Ga₂AsSb [R3m, rhombohedral] (biaxially strained by -1% in the (101̄0) plane) was studied in r2SCAN meta-GGA, where its density of states within about 0.2 eV of the Fermi level equals 0.020 states/eV per atom.
Within MACE-MPA-0 (machine-learned potential), SrMg₂P₂O₈ [P3̄, trigonal] is found to have a lowest optical phonon at the zone centre (negative if imaginary) of 84.21 cm⁻¹.
Ca₂Pb₄Se₃S₃ [P2/m, monoclinic] was studied in r2SCAN meta-GGA, where its volume equals 27.1 Å³/atom.
C₉H₅N [P1̄, triclinic] (ε_biax = +3% in the (010) plane, all other strains zero) was studied in r²SCAN+D3(BJ), where its mean distance to the nearest neighbour equals 1.147 Å, its shortest distance from H to its first shell of neighbours equals 1.076 Å and its longest distance from H to its first shell of neighbours equals 1.085 Å.
Within PET-MAD-S 1.6+D3(BJ) (machine-learned potential), C₁₅H₇Cl₂N₄O₂ [P2₁/c, monoclinic] (pressure: 2 GPa) is found to have a lowest optical phonon at the zone centre (negative if imaginary) of 29.04 cm⁻¹.
Within DFT (PBEsol), Ir7Ga [Fm-3m] is found to have a bulk modulus of 353 GPa.
Within r2SCAN meta-GGA, Bi2InO4F [C2/m] (+1.6% biaxial strain in the (001) plane) is found to have a median energy of the optical transitions of 6.703 eV, an energy relative to the unstrained cell of 3.528 meV/atom and a mean in-plane stress, positive in tension of 2.775 GPa.
Mg₂Hg₂Zn₃S₇ [Cm, monoclinic] was studied in GW (G0W0 from r²SCAN), where its calculated band gap equals 2.58 eV.
Within DFT (PBEsol), HfZrCoSi₂ [I4̄m2, tetragonal] is found to have a Young's modulus (Hill average) of 106.1 GPa, an elastic constant C11 of 196.4 GPa, an elastic constant C12 of 124.6 GPa, an elastic constant C13 of 114.3 GPa, an elastic constant C33 of 243.9 GPa and an elastic constant C44 of 25.61 GPa.
Within r2SCAN meta-GGA, WCr₄Mo₂ [R3̄m, rhombohedral] is found to have a formation energy of 0.24 eV/atom.
Within DFT (PBEsol), VRh7 [P-6m2] is found to have a bulk modulus of 291 GPa.
Within DFT (PBEsol), Hf₂Pb [I4/mcm, tetragonal] is found to have a volume of 22.4 Å³/atom.
Y₂Ga₄ScAlN₈ [Amm2, orthorhombic] was studied in r2SCAN meta-GGA, where its volume equals 13.1 Å³/atom.
C₁₄H₁₀N₂ [P2₁/c, monoclinic] (pressure: 2 GPa) was studied in HSE06+D3(BJ), where its lowest optical phonon at the zone centre (negative if imaginary) equals 67.12 cm⁻¹.
Within PET-OMAD-S (machine-learned potential), AlAgF6 [R-3] (-3% uniaxial strain along [0001]) is found to have an energy relative to the unstrained cell of 2.037 meV/atom and a uniaxial stress, positive in tension of -1.953 GPa.
ZrTi₃Pt₄In₂Sb₂ [C2, monoclinic] was studied in PET-OMat-S (machine-learned potential) (remark: without LO-TO splitting), where its highest zone-center phonon frequency equals 249 cm-1.